r²SCAN run on AgRh2F7 in Imma, orthorhombic finished: mean atomic volume = 14.7 Å^3/atom
r²SCAN run on CsCrGeSeS3 in R-3 finished: maximum magnetic moment on an individual atom = 2.70 μ_B, magnetization = 0.00 T, energy by which FM order is favored over the best competing order = -7 meV per magnetic atom
GGA-PBEsol run on Y3Ni2RhSb3 in Imm2 finished: bulk modulus B = 104 GPa
r2SCAN+rVV10 run on Ba2Sb (110) surface in I4/mmm, tetragonal (remark: perhaps lowered by a distortion) finished: specific surface energy = 0.44 J/m²
r²SCAN run on Cd15ZnSe15S17 in R3, rhombohedral finished: hydrogenic donor binding energy = 39.6 meV, orbit radius of a donor electron in the hydrogenic model = 12.4 Å, acceptor ionisation energy in the hydrogen-like model = 44.4 meV, acceptor Bohr radius = 11.1 Å, ε_static (point-charge screening) = 14.8
r²SCAN run on GaRe3N6 in P6322 finished: bulk modulus B = 213 GPa
rev-vdW-DF2 run on BiTe2 in P-3m1, (11-21) surface finished: specific surface energy = 0.31 J/m²
r2SCAN+rVV10 run on CsBiHf2S6 in C2/m, monoclinic finished: mean atomic volume = 31.3 Å^3/atom
r²SCAN run on Sc2OsSi2 in Pbam, orthorhombic finished: density ρ = 6.75 g/cm³, decomposition energy (negative if stable) = 21 meV/atom, cohesive energy of the solid = 5.97 eV per atom, DOS at the Fermi level = 0.39 per eV per atom
r²SCAN run on RhBe4Ga in F-43m, cubic finished: magnetic moment per atom = 0.00 μ_B/atom
r²SCAN run on Fe3Ni18Al2B6 in R-3m, rhombohedral finished: mean atomic volume = 9.8 Å^3/atom
r²SCAN run on Pt3Cd7 in I4/mmm finished: heat of formation = -0.32 eV per atom
HSE run on CdB2O4 in I-4 finished: heat of formation = -2.11 eV per atom
r²SCAN run on MgCdZnAs2 in P3m1, trigonal finished: density ρ = 5.55 g/cm³, decomposition energy (negative if stable) = 53 meV/atom, cohesive energy of the solid = 2.36 eV per atom
r²SCAN run on Sr19O18(O2) in P4/n, tetragonal finished: modulus of rigidity = 47 GPa, E-modulus = 118 GPa
r²SCAN run on AgScSnSe4 in Imma, orthorhombic finished: mean atomic volume = 25.7 Å^3/atom